Relaxed structures from a DFT study of these cases:
- an N dangling bond (backed by two Si) with added F near the interface of Si3N4 on the polar faces of GaN
- an N dangling bond (backed by two Si) near the interface of Si3N4 on the polar faces of GaN

They can include metastable forms and reference structures, such as a clean host or a free molecule. Learned potentials proposed many of the starting structures, and made any amorphous part.

A periodic cell (FGa75H20N146Si50, charge +2), relaxed in HSE06:
292
Lattice="11.4786 0 0 -0.4415 11.4701 0 -0.2932 -0.2245 23.9293" pbc="T T T"
H 7.233 10.251 0.019
N 10.165 1.201 0.468
N 9.164 4.353 0.725
N 4.294 11.051 0.746
N 6.983 1.932 0.812
N 3.85 2.698 0.84
N 6.14 4.96 0.78
N -0.057 6.521 0.804
N 10.523 9.583 0.838
N 1.678 0.395 0.851
N 0.756 3.529 0.899
N 3.025 5.751 0.885
N 5.244 8.05 0.905
N 2.134 8.806 0.889
N 8.288 7.331 0.971
N 7.406 10.366 1.005
Ga 8.719 2.451 1.293
Ga 9.221 10.933 1.342
Ga 0.403 1.633 1.403
Ga 5.695 3.143 1.438
Ga 4.729 6.235 1.433
Ga 0.823 10.152 1.429
Ga 6.522 0.237 1.457
Ga 3.367 0.874 1.451
Ga 2.586 4.055 1.508
Ga 7.841 5.535 1.51
Ga 1.765 6.99 1.474
Ga 10.086 7.826 1.489
Ga 3.893 9.311 1.502
Ga 10.908 4.771 1.551
Ga 6.972 8.587 1.586
N 8.778 2.48 3.296
N 9.2 10.917 3.317
N 6.515 0.172 3.404
N 3.463 0.928 3.401
N 0.343 1.713 3.366
N 5.643 3.241 3.386
N 2.557 3.978 3.438
N 10.942 4.784 3.438
N 7.861 5.527 3.419
N 4.795 6.294 3.397
N 1.675 7.061 3.422
N 10.077 7.83 3.408
N 3.889 9.346 3.419
N 0.795 10.103 3.394
N 6.98 8.592 3.483
Ga 1.675 0.429 4.01
Ga 10.075 1.214 4.018
Ga 6.993 1.969 3.98
Ga 3.891 2.709 4.047
Ga 0.796 3.473 4.05
Ga 9.178 4.235 4.044
Ga 6.082 5.011 4.046
Ga 3.015 5.779 4.029
Ga 10.513 9.64 4.024
Ga 7.435 10.407 4.026
Ga -0.074 6.572 4.076
Ga 8.316 7.316 4.071
Ga 5.205 8.065 4.074
Ga 2.106 8.847 4.054
Ga 4.327 11.137 4.066
N 6.986 1.975 5.946
N 1.673 0.449 5.976
N 10.073 1.215 5.976
N 3.886 2.731 5.993
N 0.795 3.496 5.992
N 9.187 4.262 5.98
N 6.092 5.024 5.982
N 3.005 5.791 5.98
N -0.088 6.571 6.009
N 8.314 7.335 5.998
N 5.203 8.085 6.005
N 2.111 8.867 5.995
N 10.508 9.644 5.971
N 7.432 10.405 5.973
N 4.324 11.149 6.008
Ga 6.538 0.2 6.611
Ga 3.43 0.956 6.633
Ga 0.362 1.717 6.642
Ga 8.739 2.478 6.609
Ga 5.655 3.235 6.607
Ga 2.563 4.01 6.625
Ga 10.959 4.774 6.619
Ga 7.856 5.544 6.595
Ga 4.766 6.293 6.621
Ga 1.695 7.076 6.615
Ga 10.078 7.872 6.624
Ga 6.976 8.62 6.596
Ga 3.876 9.364 6.625
Ga 0.792 10.146 6.638
Ga 9.191 10.906 6.628
N 7.852 5.57 8.527
N 6.968 8.633 8.536
N 6.524 0.199 8.573
N 3.427 0.971 8.586
N 0.368 1.728 8.611
N 8.733 2.498 8.556
N 5.647 3.242 8.559
N 2.56 4.02 8.579
N 10.969 4.791 8.567
N 4.767 6.293 8.565
N 1.697 7.09 8.553
N 10.082 7.908 8.57
N 3.874 9.36 8.565
N 0.798 10.156 8.606
N 9.187 10.914 8.584
Ga 9.178 4.303 9.133
Ga -0.077 6.606 9.139
Ga 8.305 7.362 9.128
Ga 10.064 1.232 9.197
Ga 6.969 1.983 9.196
Ga 3.88 2.752 9.221
Ga 0.813 3.515 9.245
Ga 6.101 5.022 9.171
Ga 2.994 5.804 9.206
Ga 5.212 8.085 9.152
Ga 2.114 8.864 9.217
Ga 7.418 10.401 9.193
Ga 4.297 11.146 9.176
Ga 1.689 0.451 9.285
Ga 10.522 9.687 9.275
N 8.309 7.398 11.045
N 10.04 1.26 11.135
N 9.169 4.355 11.058
N 6.111 5.002 11.127
N -0.085 6.654 11.06
N 5.22 8.057 11.096
N 4.253 11.107 11.116
N 6.966 1.977 11.169
N 3.88 2.769 11.181
N 0.806 3.542 11.244
N 2.985 5.818 11.155
N 2.124 8.85 11.176
N 7.403 10.406 11.166
N 1.704 0.454 11.273
N 10.53 9.763 11.304
Ga 10.935 4.881 11.627
Ga 6.452 0.171 11.703
Ga 8.75 2.578 11.689
Ga 7.845 5.641 11.703
Ga 4.771 6.266 11.721
Ga 10.06 7.921 11.703
Ga 6.967 8.604 11.713
Ga 3.907 9.299 11.729
Ga 0.326 1.729 11.842
Ga 5.646 3.239 11.778
Ga 1.653 7.071 11.795
Ga 9.106 11.017 11.841
Ga 3.479 0.982 11.854
Ga 2.585 4.065 11.9
Ga 0.898 10.129 11.963
H 0.165 1.524 13.386
N 6.062 0.008 13.537
H 3.824 1.178 13.465
N 8.92 2.974 13.543
N 10.759 5.232 13.556
N 8.047 5.803 13.624
N 4.976 6.119 13.636
N 9.955 7.859 13.603
N 6.941 8.301 13.623
N 1.368 7.181 13.726
N 2.937 4.271 13.784
N 4.032 8.704 13.757
N 8.995 0.029 13.914
N 5.55 3.169 13.9
N 1.541 9.883 13.919
H -0.05 4.575 13.976
Si 9.12 4.6 14.048
H 6.521 3.41 14.119
Si 8.372 7.436 14.131
H 4.254 9.65 14.101
Si -0.262 6.869 14.197
Si 5.461 7.623 14.21
H 0.384 2.687 14.393
Si 4.523 4.663 14.374
Si 2.34 8.406 14.43
Si 5.543 1.354 14.537
H 9.287 11.006 14.465
Si 6.933 11.204 14.577
Si 8.79 1.732 14.688
N 0.5 3.417 15.104
Si 2.134 3.893 15.213
Si 0.861 10.708 15.173
N 7.209 1.388 15.258
N 1.484 0.91 15.472
N 9.161 4.35 15.718
N 10.654 10.692 15.661
N 8.457 7.879 15.847
N 4.635 0.521 15.913
N 10.039 1.845 15.906
N 3.344 2.801 15.882
N -0.444 6.784 15.937
N 6.597 10.202 15.895
N 5.67 7.653 15.963
Si 10.554 3.458 16.11
N 4.656 4.904 16.147
N 2.763 8.153 16.163
Si -0.131 0.853 16.271
Si 2.98 1.235 16.293
H 9.026 5.149 16.318
N 1.9 5.258 16.309
Si 7.043 8.628 16.423
N 1.309 10.206 16.806
Si 9.813 7.617 16.857
Si 4.324 8.029 16.857
Si 5.339 10.964 16.867
H 6.374 2.14 17.032
Si 4.493 3.39 17.027
Si 0.407 5.685 16.989
Si 3.338 5.393 17.17
Si -0.342 10.246 17.269
Si 2.585 9.438 17.441
N 4.308 9.672 17.461
N 11.032 4.19 17.557
N 5.663 2.402 17.724
N 2.527 1.441 17.941
H 6.83 6.162 17.876
N 10.424 8.898 17.929
N -0.136 0.348 17.992
N 6.924 0.185 18.138
N 9.448 6.47 18.07
N 7.181 8.845 18.128
N 3.704 6.782 18.218
H 1.944 0.715 18.331
N 3.435 4.082 18.254
N 0.679 6.635 18.408
H 8.798 2.066 18.614
Si 7.986 6.014 18.79
Si 7.464 10.434 18.843
Si 2.615 2.792 18.991
Si 10.011 3.872 18.972
Si 2.1 7.306 18.988
Si 5.962 1.305 19.113
N 9.656 2.191 19.146
N 2.185 8.984 19.114
N 8.334 4.403 19.23
Si 10.648 6.539 19.306
Si 10.422 0.684 19.453
N 9.073 10.65 19.497
Si 6.689 8.222 19.696
Si 10.232 9.275 19.651
N 5.009 -0.004 19.895
Si 4.696 6.319 19.892
N 1.228 3.078 20.028
N 10.786 5 20.034
N 3.791 2.368 20.142
N 5.631 4.884 20.117
N 7.644 6.925 20.229
N 5.077 7.958 20.184
N 6.713 9.853 20.286
N 6.423 2.453 20.352
Si 7.2 3.977 20.417
N 2.123 6.015 20.351
N 10.124 7.731 20.377
N 2.176 0.349 20.502
Si 1.788 10.076 20.511
N 0.088 9.873 20.555
Si 0.788 4.615 20.724
N 3.229 5.578 20.665
Si 3.804 0.783 20.773
Si 4.944 3.378 20.754
Si 4.883 9.857 20.75
Si 1.15 1.599 21.106
H -0.275 10.637 21.136
N 11.028 0.917 21.173
Si 8.817 7.394 21.484
N 3.223 9.871 21.559
Si 7.336 10.139 21.906
N 8.401 0.313 22.149
N 7.408 4.238 22.159
N 8.293 8.791 22.255
N 4.601 3.609 22.416
N 0.636 4.89 22.416
N 5.584 10.182 22.36
H 7.598 0.845 22.499
N 4.091 0.931 22.453
N 9.496 6.019 22.471
H 5.569 6.066 22.541
F 0.369 7.52 22.483
Si 9.84 1.238 22.551
N 1.702 2.354 22.56
N 10.151 3.014 22.553
Si 8.967 4.343 22.895
Si 4.085 10.821 22.933
Si 5.851 4.671 22.974
Si -0.345 6.196 23.009
Si 3.467 2.408 23.053
Si 0.378 3.343 23.125
H 10.171 9.311 23.749
H 4.996 7.875 23.818
H 1.858 8.565 23.801
H 7.986 7.221 23.889

A periodic cell (FGa75H20N146Si50, charge +1, net moment 1 μB), relaxed in HSE06:
292
Lattice="11.4786 0 0 -0.4415 11.4701 0 -0.2932 -0.2245 23.9293" pbc="T T T"
H 7.23 10.247 0.018
N 10.167 1.2 0.467
N 9.169 4.35 0.728
N 4.297 11.045 0.744
N 6.986 1.928 0.823
N 3.852 2.693 0.841
N 6.143 4.954 0.786
N -0.055 6.515 0.803
N 10.523 9.579 0.837
N 1.679 0.39 0.859
N 0.76 3.526 0.887
N 3.027 5.746 0.908
N 5.245 8.044 0.904
N 2.136 8.801 0.888
N 8.289 7.325 0.971
N 7.407 10.362 1.004
Ga 8.725 2.45 1.284
Ga 9.223 10.932 1.332
Ga 6.52 0.231 1.45
Ga 3.372 0.87 1.442
Ga 0.405 1.636 1.39
Ga 5.694 3.141 1.433
Ga 4.735 6.228 1.429
Ga 0.823 10.146 1.422
Ga 2.584 4.045 1.502
Ga 10.915 4.767 1.543
Ga 7.844 5.528 1.507
Ga 1.762 6.984 1.468
Ga 10.09 7.818 1.48
Ga 3.894 9.307 1.495
Ga 6.974 8.583 1.578
N 8.78 2.476 3.296
N 9.2 10.913 3.313
N 6.515 0.167 3.403
N 3.464 0.922 3.398
N 0.343 1.711 3.361
N 5.643 3.237 3.386
N 2.557 3.971 3.438
N 10.944 4.779 3.435
N 7.863 5.523 3.419
N 4.798 6.29 3.399
N 1.674 7.058 3.422
N 10.077 7.825 3.405
N 3.89 9.341 3.416
N 0.795 10.098 3.392
N 6.98 8.588 3.48
Ga 1.674 0.425 4
Ga 10.076 1.21 4.011
Ga 6.994 1.965 3.973
Ga 3.891 2.703 4.043
Ga 0.796 3.468 4.046
Ga 9.18 4.231 4.039
Ga 6.083 5.006 4.042
Ga 3.015 5.774 4.019
Ga 2.106 8.843 4.049
Ga 10.512 9.636 4.018
Ga 7.436 10.404 4.02
Ga -0.075 6.567 4.071
Ga 8.317 7.312 4.065
Ga 5.205 8.061 4.07
Ga 4.327 11.132 4.062
N 6.985 1.971 5.943
N 1.672 0.445 5.971
N 10.072 1.21 5.972
N 3.885 2.726 5.991
N 0.794 3.492 5.99
N 9.186 4.258 5.977
N 6.091 5.019 5.98
N 3.004 5.787 5.975
N -0.09 6.566 6.006
N 8.312 7.331 5.995
N 5.202 8.081 6.002
N 2.11 8.863 5.992
N 10.506 9.639 5.967
N 7.431 10.401 5.97
N 4.323 11.145 6.005
Ga 6.536 0.196 6.608
Ga 3.428 0.952 6.63
Ga 0.36 1.713 6.638
Ga 8.738 2.473 6.605
Ga 5.653 3.23 6.604
Ga 2.562 4.006 6.621
Ga 10.958 4.77 6.616
Ga 7.855 5.54 6.591
Ga 4.764 6.288 6.617
Ga 1.694 7.072 6.61
Ga 10.077 7.868 6.62
Ga 6.974 8.617 6.593
Ga 3.875 9.36 6.623
Ga 0.79 10.142 6.633
Ga 9.189 10.902 6.625
N 7.849 5.565 8.524
N 1.695 7.086 8.549
N 6.965 8.631 8.533
N 6.522 0.196 8.571
N 3.424 0.966 8.583
N 0.364 1.724 8.607
N 8.731 2.494 8.553
N 5.644 3.238 8.556
N 2.557 4.016 8.576
N 10.967 4.786 8.564
N 4.765 6.289 8.562
N 10.079 7.904 8.566
N 3.871 9.357 8.561
N 0.794 10.151 8.6
N 9.183 10.91 8.581
Ga 9.176 4.3 9.131
Ga -0.079 6.603 9.136
Ga 8.301 7.358 9.125
Ga 10.061 1.228 9.197
Ga 6.966 1.98 9.195
Ga 3.877 2.748 9.222
Ga 0.811 3.511 9.244
Ga 6.098 5.018 9.171
Ga 2.992 5.8 9.206
Ga 5.208 8.081 9.151
Ga 2.111 8.86 9.216
Ga 7.414 10.398 9.195
Ga 4.294 11.142 9.178
Ga 1.685 0.446 9.282
Ga 10.52 9.684 9.276
N 8.302 7.394 11.039
N 10.036 1.256 11.133
N 9.166 4.353 11.053
N 6.107 4.998 11.126
N -0.089 6.65 11.055
N 5.215 8.053 11.09
N 4.25 11.103 11.116
N 6.962 1.976 11.166
N 3.875 2.765 11.178
N 0.804 3.538 11.241
N 2.981 5.815 11.153
N 2.12 8.847 11.172
N 7.397 10.404 11.168
N 1.695 0.447 11.262
N 10.525 9.76 11.301
Ga 10.932 4.877 11.627
Ga 6.446 0.172 11.709
Ga 8.746 2.576 11.688
Ga 7.841 5.637 11.705
Ga 4.768 6.264 11.724
Ga 10.054 7.917 11.699
Ga 6.961 8.6 11.714
Ga 3.903 9.295 11.735
Ga 0.323 1.724 11.841
Ga 5.639 3.234 11.782
Ga 1.648 7.069 11.796
Ga 9.101 11.014 11.849
Ga 3.467 0.975 11.861
Ga 2.583 4.062 11.907
Ga 0.895 10.124 11.971
H 0.168 1.521 13.384
N 6.065 0.032 13.543
H 3.753 1.152 13.454
N 8.92 2.973 13.539
N 10.757 5.228 13.551
N 8.045 5.798 13.622
N 4.975 6.12 13.634
N 9.945 7.856 13.593
N 6.935 8.296 13.618
N 1.36 7.182 13.719
N 4.028 8.705 13.749
N 2.933 4.279 13.786
N 8.997 0.027 13.915
N 5.549 3.167 13.901
N 1.535 9.88 13.917
H -0.051 4.575 13.98
H 6.521 3.416 14.111
Si 9.12 4.598 14.051
Si 8.365 7.435 14.133
H 4.243 9.647 14.108
Si -0.27 6.87 14.195
Si 5.454 7.625 14.218
H 0.391 2.691 14.402
Si 4.518 4.668 14.383
Si 2.336 8.403 14.437
H 9.292 11.007 14.47
Si 5.569 1.367 14.568
Si 6.935 11.208 14.585
Si 8.803 1.735 14.691
N 0.504 3.424 15.107
Si 2.137 3.903 15.226
Si 0.866 10.703 15.182
N 7.227 1.394 15.27
N 1.495 0.905 15.476
N 9.16 4.347 15.718
N 10.655 10.703 15.653
N 8.448 7.88 15.842
N 4.643 0.524 15.913
N 10.053 1.851 15.9
N 3.353 2.801 15.87
N -0.462 6.78 15.922
N 6.587 10.201 15.893
N 5.659 7.658 15.964
Si 10.56 3.466 16.121
N 4.656 4.907 16.146
N 2.762 8.153 16.149
Si -0.12 0.858 16.271
Si 2.989 1.24 16.296
H 9.019 5.141 16.323
N 1.905 5.262 16.322
Si 7.034 8.628 16.427
N 1.297 10.187 16.812
Si 9.803 7.616 16.858
Si 4.31 8.01 16.877
Si 5.325 10.95 16.879
H 6.386 2.137 17.041
Si 4.497 3.394 17.026
Si 0.408 5.707 16.994
Si 3.344 5.399 17.195
Si -0.355 10.25 17.265
Si 2.562 9.403 17.465
N 4.29 9.664 17.464
N 11.036 4.202 17.56
N 5.668 2.403 17.721
N 2.537 1.445 17.941
H 6.831 6.148 17.888
N 10.38 8.92 17.917
N -0.135 0.355 17.985
N 6.915 0.184 18.137
N 9.437 6.473 18.07
N 7.182 8.853 18.126
N 3.45 4.07 18.247
N 3.7 6.791 18.214
H 1.974 0.71 18.34
N 0.633 6.713 18.361
H 8.8 2.099 18.646
Si 7.984 6.012 18.802
Si 7.466 10.442 18.844
Si 2.625 2.799 18.997
Si 10.041 3.892 18.999
Si 2.082 7.238 19.045
Si 5.956 1.309 19.12
N 2.183 8.948 19.131
N 9.675 2.208 19.152
N 8.355 4.411 19.261
Si 10.655 6.553 19.298
Si 10.429 0.696 19.45
N 9.074 10.668 19.496
Si 10.227 9.285 19.646
Si 6.692 8.228 19.693
N 5.015 -0.012 19.903
N 1.247 3.091 20.03
N 10.83 5.023 20.034
Si 4.649 6.328 20.002
N 3.805 2.363 20.143
N 5.645 4.9 20.144
N 7.645 6.935 20.236
N 5.089 7.985 20.189
N 2.083 6.023 20.319
N 6.728 9.859 20.287
N 6.424 2.462 20.35
Si 7.2 3.985 20.428
N 10.119 7.743 20.371
N 2.182 0.344 20.5
N 0.085 9.885 20.545
Si 1.791 10.061 20.504
Si 0.883 4.697 20.693
Si 3.809 0.777 20.774
Si 4.938 3.402 20.751
N 3.273 5.695 20.829
Si 4.885 9.829 20.751
Si 1.162 1.615 21.091
H -0.27 10.66 21.114
N 11.037 0.926 21.17
Si 8.821 7.403 21.481
N 3.223 9.868 21.568
Si 7.341 10.141 21.904
N 8.408 0.317 22.147
N 7.417 4.229 22.174
N 8.3 8.797 22.268
N 4.619 3.593 22.427
N 0.648 4.901 22.411
N 5.589 10.176 22.363
N 4.09 0.925 22.458
H 7.601 0.859 22.472
Si 9.848 1.246 22.538
N 9.498 6.023 22.473
F 0.336 7.556 22.515
N 1.71 2.353 22.559
N 10.154 3.017 22.556
H 5.591 6.068 22.563
Si 8.975 4.345 22.892
Si 4.085 10.813 22.924
Si 3.472 2.406 23.047
Si 5.858 4.667 22.973
Si -0.336 6.196 22.997
Si 0.389 3.358 23.103
H 10.17 9.303 23.747
H 4.994 7.866 23.816
H 1.859 8.556 23.8
H 7.989 7.212 23.888

A periodic cell (FGa75H20N146Si50, charge +1, net moment 1 μB), relaxed in HSE06:
292
Lattice="11.4786 0 0 -0.4415 11.4701 0 -0.2932 -0.2245 23.9293" pbc="T T T"
H 7.222 10.28 0.018
N 10.164 1.207 0.468
N 9.176 4.359 0.738
N 6.144 4.996 0.747
N 6.981 1.953 0.814
N 3.844 2.697 0.845
N -0.053 6.522 0.794
N 10.523 9.589 0.83
N 4.294 11.057 0.756
N 1.677 0.4 0.857
N 0.761 3.533 0.88
N 3.027 5.755 0.895
N 5.246 8.063 0.896
N 2.137 8.812 0.883
N 8.29 7.345 0.962
N 7.405 10.383 1.004
Ga 8.726 2.457 1.288
Ga 9.223 10.942 1.332
Ga 6.517 0.251 1.45
Ga 0.403 1.645 1.389
Ga 5.681 3.147 1.438
Ga 4.723 6.254 1.423
Ga 0.821 10.155 1.419
Ga 3.365 0.873 1.455
Ga 2.579 4.057 1.498
Ga 10.924 4.777 1.545
Ga 7.856 5.551 1.498
Ga 1.761 6.995 1.461
Ga 10.095 7.828 1.474
Ga 3.89 9.32 1.503
Ga 6.977 8.603 1.576
N 8.777 2.486 3.292
N 9.2 10.923 3.309
N 6.513 0.183 3.399
N 3.461 0.933 3.403
N 0.341 1.721 3.358
N 5.64 3.254 3.378
N 2.555 3.984 3.431
N 10.944 4.789 3.433
N 7.86 5.535 3.406
N 4.798 6.303 3.386
N 1.674 7.068 3.413
N 10.077 7.835 3.397
N 3.888 9.352 3.418
N 0.793 10.107 3.387
N 6.979 8.601 3.475
Ga 1.67 0.434 4.003
Ga 10.074 1.219 4.011
Ga 6.993 1.978 3.974
Ga 3.887 2.716 4.042
Ga 0.795 3.478 4.045
Ga 9.179 4.242 4.034
Ga 6.082 5.022 4.039
Ga 3.013 5.785 4.016
Ga 2.103 8.852 4.048
Ga 10.51 9.645 4.015
Ga 7.435 10.417 4.018
Ga -0.075 6.577 4.068
Ga 8.317 7.324 4.06
Ga 5.206 8.073 4.069
Ga 4.327 11.144 4.063
N 6.982 1.982 5.937
N 1.668 0.454 5.968
N 10.069 1.22 5.967
N 3.883 2.737 5.984
N 0.792 3.501 5.985
N 9.183 4.268 5.969
N 6.09 5.029 5.972
N 3.002 5.796 5.967
N -0.092 6.575 6
N 8.31 7.339 5.986
N 5.201 8.09 5.996
N 2.107 8.872 5.987
N 10.503 9.648 5.961
N 7.428 10.412 5.964
N 4.321 11.155 6.001
Ga 6.535 0.206 6.607
Ga 3.426 0.961 6.626
Ga 0.357 1.723 6.637
Ga 8.735 2.483 6.603
Ga 5.651 3.24 6.603
Ga 2.559 4.015 6.619
Ga 10.955 4.779 6.612
Ga 7.853 5.549 6.589
Ga 4.762 6.297 6.614
Ga 1.691 7.08 6.607
Ga 10.074 7.877 6.617
Ga 6.974 8.627 6.589
Ga 3.872 9.369 6.619
Ga 0.786 10.151 6.63
Ga 9.186 10.911 6.623
N 8.728 2.502 8.548
N 5.641 3.244 8.549
N 7.846 5.572 8.518
N 1.691 7.093 8.541
N 6.965 8.638 8.526
N 6.52 0.204 8.564
N 3.421 0.974 8.574
N 0.359 1.734 8.6
N 2.554 4.023 8.569
N 10.963 4.793 8.557
N 4.762 6.294 8.553
N 10.075 7.912 8.558
N 3.869 9.364 8.553
N 0.788 10.159 8.591
N 9.18 10.918 8.576
Ga 9.174 4.306 9.131
Ga -0.085 6.61 9.132
Ga 8.3 7.365 9.123
Ga 5.207 8.087 9.142
Ga 10.057 1.236 9.196
Ga 6.963 1.987 9.195
Ga 3.874 2.755 9.22
Ga 0.807 3.519 9.243
Ga 6.096 5.023 9.169
Ga 2.987 5.807 9.201
Ga 2.106 8.869 9.208
Ga 7.411 10.406 9.194
Ga 4.292 11.151 9.172
Ga 1.681 0.455 9.274
Ga 10.514 9.691 9.275
N -0.099 6.655 11.046
N 8.302 7.396 11.035
N 10.031 1.262 11.13
N 9.163 4.356 11.052
N 6.104 4.999 11.118
N 2.974 5.82 11.143
N 5.216 8.055 11.073
N 4.249 11.112 11.105
N 1.689 0.457 11.243
N 6.961 1.98 11.162
N 3.872 2.77 11.171
N 0.8 3.545 11.236
N 2.113 8.857 11.156
N 7.394 10.409 11.163
N 10.516 9.764 11.295
Ga 10.929 4.884 11.63
Ga 6.442 0.176 11.709
Ga 8.743 2.58 11.691
Ga 7.837 5.64 11.705
Ga 4.762 6.266 11.712
Ga 10.05 7.922 11.707
Ga 6.959 8.603 11.706
Ga 3.901 9.3 11.713
Ga 0.321 1.73 11.834
Ga 5.635 3.235 11.781
Ga 1.638 7.077 11.781
Ga 3.459 0.979 11.856
Ga 2.581 4.067 11.908
Ga 9.096 11.02 11.851
Ga 0.886 10.139 11.957
H 3.726 1.143 13.443
H 0.171 1.516 13.376
N 6.071 0.038 13.545
N 8.918 2.974 13.542
N 10.758 5.233 13.552
N 8.041 5.794 13.62
N 4.968 6.12 13.616
N 9.937 7.856 13.603
N 6.933 8.296 13.605
N 1.346 7.208 13.692
N 4.023 8.724 13.693
N 2.939 4.273 13.782
N 8.998 0.029 13.915
N 5.554 3.162 13.891
N 1.503 9.918 13.88
H -0.051 4.578 13.982
H 6.526 3.412 14.102
Si 9.122 4.601 14.054
Si 8.356 7.43 14.135
H 4.246 9.658 14.068
Si -0.268 6.876 14.202
Si 5.441 7.632 14.189
H 0.391 2.686 14.403
Si 4.524 4.667 14.379
Si 2.319 8.449 14.381
H 9.294 11.01 14.471
Si 5.578 1.369 14.575
Si 6.938 11.203 14.59
Si 8.805 1.737 14.696
N 0.506 3.426 15.099
Si 2.142 3.9 15.225
Si 0.849 10.713 15.175
N 7.231 1.389 15.28
N 1.481 0.913 15.48
N 9.169 4.354 15.722
N 10.637 10.707 15.651
N 4.641 0.521 15.907
N 10.051 1.86 15.908
N 3.358 2.795 15.87
N -0.448 6.779 15.936
N 5.627 7.661 15.925
N 8.431 7.853 15.853
N 6.592 10.187 15.894
N 2.74 8.265 16.046
Si 10.571 3.474 16.123
N 4.678 4.891 16.134
Si -0.129 0.859 16.28
Si 2.984 1.238 16.294
H 9.026 5.149 16.325
N 1.923 5.251 16.312
Si 7.004 8.598 16.422
Si 4.253 8.008 16.812
N 1.276 10.208 16.814
Si 9.797 7.595 16.864
Si 5.308 10.925 16.866
Si 4.505 3.391 17.026
Si 0.447 5.715 17.01
H 6.387 2.119 17.056
Si 3.372 5.417 17.19
Si -0.371 10.241 17.26
Si 2.549 9.413 17.445
N 4.282 9.655 17.46
N 11.054 4.2 17.567
N 5.668 2.385 17.737
N 2.537 1.445 17.94
H 6.85 6.087 17.887
N 10.372 8.905 17.916
N -0.158 0.341 17.991
N 3.617 6.876 18.036
N 6.904 0.146 18.135
N 9.451 6.458 18.09
N 7.131 8.804 18.134
N 3.473 4.08 18.25
H 1.974 0.713 18.344
N 0.69 6.692 18.405
H 8.834 2.108 18.61
Si 7.995 5.981 18.81
Si 7.44 10.399 18.846
Si 2.651 2.804 18.988
Si 10.078 3.883 19.013
Si 2.199 7.224 19.028
Si 5.956 1.263 19.115
N 2.197 8.954 19.127
N 9.683 2.2 19.162
N 8.386 4.392 19.298
Si 10.691 6.546 19.305
Si 10.412 0.675 19.449
N 9.051 10.643 19.502
Si 10.218 9.269 19.642
Si 6.647 8.178 19.7
N 5.012 -0.049 19.92
N 1.28 3.089 20.035
N 10.869 5.016 20.047
N 3.83 2.326 20.129
N 5.688 4.812 20.242
N 2.196 6.014 20.348
N 7.617 6.894 20.253
N 5.085 7.914 20.341
N 6.702 9.816 20.293
N 6.47 2.389 20.363
Si 7.237 3.921 20.446
N 10.103 7.729 20.37
N 2.171 0.327 20.497
N 0.074 9.87 20.543
Si 1.783 10.038 20.489
Si 0.939 4.706 20.686
Si 4.869 6.255 20.734
Si 3.797 0.743 20.772
Si 4.99 3.302 20.763
Si 4.872 9.81 20.791
N 3.286 5.671 21.026
Si 1.161 1.606 21.079
H -0.276 10.643 21.115
N 11.032 0.92 21.169
Si 8.815 7.385 21.477
N 3.21 9.856 21.59
Si 7.334 10.116 21.904
N 8.412 0.291 22.153
N 7.431 4.206 22.202
N 8.28 8.765 22.278
N 4.64 3.525 22.437
N 0.666 4.901 22.408
H 5.468 6.029 22.4
N 5.586 10.172 22.388
H 7.604 0.83 22.478
N 4.073 0.908 22.459
Si 9.849 1.236 22.535
N 9.503 6.01 22.473
F 0.34 7.553 22.502
N 1.704 2.341 22.558
N 10.155 3.013 22.558
Si 9 4.343 22.91
Si 4.073 10.805 22.937
Si 5.887 4.542 22.977
Si -0.326 6.193 22.986
Si 3.447 2.375 23.056
Si 0.393 3.361 23.095
H 10.172 9.313 23.741
H 4.993 7.919 23.811
H 1.864 8.572 23.795
H 7.995 7.253 23.88
